Computed values

- Si(111) capped by a monolayer of H, one on each topmost Si, etch step (*Si)3SiH + H2O(g) + H2O(g) → (*Si)2SiH(OH) + *SiH + H2O(g) (H2O breaking the Si-Si back bond, with a second H2O as the proton's relay), 1.15 nm² slab cell: RPBE//r2SCAN+rVV10 (remark: r2SCAN+rVV10 missed its lab check on barriers) activation energy from the adsorbed state 2.65 eV, ΔE_TS (relative to the separated reactants) 2.67 eV, reverse barrier from the adsorbed products 2.15 eV